DFT results

formula; system; functional; remark; result
amorphous HfO2 with 6.7 OH per nm²; "reaction C5H9O2* + H2O → tBuCOOH + OH* at a full inhibitor layer of pivalic acid (bound by tBuCOOH + OH* → C5H9O2* + H2O; 3.3 per nm²), 1.19 nm² cell, gas at 10 Pa"; transition-state theory on rev-vdW-DF2//r²SCAN+rVV10; "r2SCAN+rVV10 missed its lab check on layers' densities and losses; a higher saddle may lie on the way; includes a rearrangement of the surface; one patch of a glass that a learned potential made"; "Ea(from adsorbed state, 250 °C) in the Arrhenius rate law 0.87 eV; log k (base 10, k in s⁻¹) for the surface reaction from the adsorbed state at 250 °C 4.1"
Ru(cymene)(chd)-dosed a-SiO₂, 4.1 OH/nm², i.e. O-H* + Ru(cymene)(chd) → O-Ru(cymene)(chd·H)*; reaction Ru(cymene)(chd·H)* + H2 → Ru(chd·H)(H2)* + cymene (with further changes of bonds), 1.45 nm² cell, gas at 10 Pa; transition-state theory on rev-vdW-DF2//r²SCAN+rVV10; "not checked against measurements; a lower path may exist; one patch of a glass that a learned potential made; the precursor's own reaction is doubtful; the saddle covers only part of the step; the slab has a lower form; with estimated vibrations"; "Ea(from adsorbed state, 250 °C) in the Arrhenius rate law 1.30 eV; log k (base 10, k in s⁻¹) for the surface reaction from the adsorbed state at 250 °C -0.9; log10 of the reactive sticking probability at 250 °C -12.5"